First-principles data

r²SCAN gives TiNiSi-type CoMnSi an ε″ (interband, 0.5 eV) of 16, an ε″ (interband, 0.75 eV) of 20, an ε″ (interband, 1 eV) of 27, an ε″ (interband, 1.25 eV) of 28, an ε″ (interband, 1.5 eV) of 29 and an ε″ (interband, 2 eV) of 25.